Simulation summary

At the r2SCAN+SOC level, Sr6IrO in P-31m (+0.8% uniaxial strain along [0001]) shows a density of states within about 0.2 eV of the Fermi level of 0.643 states/eV per atom, an energy relative to the unstrained cell of 0.523 meV/atom and a uniaxial stress, positive in tension of 0.473 GPa.

According to BEEF-vdW, monoclinic Pt$_{4}$NiCu$_{5}$ in C2/m, #12 has a density of states within about 0.2 eV of the Fermi level of 0.829 states/eV per atom, a spin polarisation near the Fermi level of -28.68 % and a largest spin moment on one atom of 0.588 μB.

At the DFT (PBEsol) level, cubic TaRuFeTl in F$\bar{4}$3m, #216 shows a density of states within about 0.2 eV of the Fermi level of 0.304 states/eV per atom, a mean Fermi velocity of 2.234 10⁵ m/s, a shear modulus (Hill average) of 87.83 GPa, a Young's modulus (Hill average) of 233.4 GPa, an elastic constant C11 of 322.0 GPa and an elastic constant C12 of 180.3 GPa.

At the DFT (PBEsol) level, tetragonal ZrHf$_{2}$Al$_{4}$ in I4/mmm, #139 shows a density of states within about 0.2 eV of the Fermi level of 0.587 states/eV per atom.

At the r2SCAN+D3(BJ) level, Ta2MoS4Te2 in P3m1 shows a density of states within about 0.2 eV of the Fermi level of 0.703 states/eV per atom.

At the DFT-LDA level, orthorhombic Ta$_{5}$Al in Cmmm, #65 (uniaxial strain ε = +2.25% along [010]) shows a density of states within about 0.2 eV of the Fermi level of 0.977 states/eV per atom.

According to r2SCAN+D3(BJ), VPtSe₃Te in Cm, #8 has a density of states within about 0.2 eV of the Fermi level of 0.182 states/eV per atom, a spin polarisation near the Fermi level of 15.07 % and a largest spin moment on one atom of 1.361 μB.

According to DFT (PBEsol), Al2Mo2AgCu3 in P4mm has a density of states within about 0.2 eV of the Fermi level of 0.423 states/eV per atom.

At the BLYP level, monoclinic nickel diselenide in C2/m, #12 (biaxial ε$_{∥}$ = +3.6%, (001) plane) shows a density of states within about 0.2 eV of the Fermi level of 0.560 states/eV per atom.

According to r2SCAN meta-GGA, monoclinic Ag$_{2}$AuGa$_{4}$ in C2/m, #12 has a density of states within about 0.2 eV of the Fermi level of 0.304 states/eV per atom, a shear modulus (Hill average) of 18.49 GPa, a Young's modulus (Hill average) of 50.91 GPa, a Poisson's ratio (Hill average) of 0.377, a longitudinal speed of sound in a polycrystal of 3.229 km/s and a transverse speed of sound in a polycrystal of 1.437 km/s.

According to HISS, monoclinic NiSn in C2/m, #12 has a density of states within about 0.2 eV of the Fermi level of 0.210 states/eV per atom.

According to PBEsol+SOC, KFe2S2 in I4/mmm has a density of states within about 0.2 eV of the Fermi level of 0.366 states/eV per atom.